Calculated properties

Crystal & Functional & Remark & Result \\
\hline
Cu$_{2}$O(110) contacted by BaPd(010) & r2SCAN+rVV10 with HSE06 band edges & this method failed a lab check: a barrier's change between two metals on one substrate & n-type SBH 0.40 eV; p-type SBH 1.55 eV \\
LaScO$_{3}$/BaSnO$_{3}$ heterojunction, coherently strained to (001)-oriented LaScO$_{3}$ & a dielectric-dependent hybrid + SOC & this method failed a lab check: barrier for electrons & band offset CBM(BaSnO$_{3}$) − CBM(LaScO$_{3}$) -3.264 eV \\